Computed values

Compound & Symmetry & System & Theory & Remark & Result \\
\hline
ordered Ta$_{1.5}$Nb$_{0.5}$W$_{3}$Ni & Immm, no. 71 & - & DFT-HSE06 & - & atomic volume 15.7 Å^3/atom \\
CuInSiS$_{4}$ & I$\bar{4}$, no. 82 & ε$_{biax}$ = -1% in the (001) plane & DFT-r2SCAN & - & a 5.540 angstrom; cell length c 9.864 angstrom; mass per unit volume 3.671 g/cm3; mean distance to the closest neighbouring atom 2.208 angstrom; shortest Cu–X distance (X in the first shell) 2.296 angstrom; first-shell Cu bond distance (max.) 2.296 angstrom \\
CoNi$_{2}$Cu & P4/mmm, no. 123 & lattice fixed to that of CoPt$_{2}$Cu & optPBE-vdW & - & calculated energy gap 0.00 eV \\
CaAl2SnO6 & R3 & - & DFT (LDA) & - & atomic volume 10.0 Å^3/atom \\
Mo$_{2}$WTiSi$_{4}$ & Pmm2, no. 25 & - & BEEF-vdW & - & atomic volume 14.8 Å^3/atom \\
VRu$_{2}$Si & Fm$\bar{3}$m, no. 225 & at 5 GPa & r²SCAN-L & not the ground state & electronic density of states near the Fermi level (within about 0.2 eV) 0.612 states/eV per atom; mean magnitude of the group velocity on the Fermi surface 1.957 10⁵ m/s; spin polarization near E$_{F}$ 95.60 %; maximum atom-resolved spin moment 0.966 Bohr magnetons \\
ordered CuAlSe$_{0.5}$S$_{0.5}$Te & C2, no. 5 & - & SCAN & doubtful: it includes the strain energy of another functional's geometry & mixing energy relative to CuAlSTe and CuAlSeTe in the I212121 structure -1.862 meV/atom \\
MgZn5S2Te4 & Cm & - & HISS & - & incompressibility 57 GPa \\
NbCuNi6 & Cmmm & -3% biaxial strain in the (001) plane & DFT (LDA) & - & calculated energy gap 0.00 eV \\
TiTaMo$_{3}$ & Fmm2, no. 42 & - & HISS & - & electronic density of states near the Fermi level (within about 0.4 eV) 0.685 states/eV per atom \\
sodium gallium hydride & F$\bar{4}$3m, no. 216 & - & PBEsol+D3(BJ) & - & lowest q = 0 optical phonon frequency ν$_{opt}$ (minus sign if imaginary) -380.0 1/cm; direction-averaged optical dielectric constant 3.663; orientationally averaged refractive index in the long-wavelength limit 1.914; birefringence (n$_{e}$ − n$_{o}$) 0.000 \\
Sn4Ge7Si & P3m1 & - & DFT-r2SCAN & - & electronic density of states near the Fermi level (within about 0.4 eV) 0.136 states/eV per atom \\
LaLuZrGa$_{2}$ & I$\bar{4}$m2, no. 119 & at 8 GPa & DFT-r2SCAN & - & electronic density of states near the Fermi level (within about 0.2 eV) 0.907 states/eV per atom \\
niobium trialuminide & Pm$\bar{3}$m, no. 221 & - & SevenNet-l3i5 (machine-learned potential) & - & lowest q = 0 optical phonon frequency ν$_{opt}$ (minus sign if imaginary) 166.5 1/cm \\
Au$_{2}$AgGa & I4/mmm, no. 139 & - & DFT-PBEsol & - & lowest q = 0 optical phonon frequency ν$_{opt}$ (minus sign if imaginary) 49.53 1/cm \\
Cr$_{4}$Ru & I4/m, no. 87 & +2% biaxial strain in (001), no Poisson relaxation & DFT-r2SCAN & - & lowest q = 0 optical phonon frequency ν$_{opt}$ (minus sign if imaginary) 160.3 1/cm \\